DFT results

- B3 AlAs, N atom occupying an As lattice site, charge-neutral: r²SCAN distance between N and its 4 nearest Al neighbours 2.02 Å, stretching force constant between nitrogen and each of its 4 nearest aluminum atoms 3.3 eV/Å²
- wurtzite AlN: HSE distance between N and its 3 nearest Al neighbours 1.89 Å, stretching force constant between nitrogen and each of its 3 nearest aluminum atoms 8.8 eV/Å², 4th shortest N–Al interatomic distance 1.90 Å, bond-stretching force constant k between N and its 4th closest Al atom 7.9 eV/Å²